Computed values

We ran GW (G0W0@PBE) on Be2YN2Cl [No. 187] and found that its calculated minimum direct energy gap is 3.266 eV.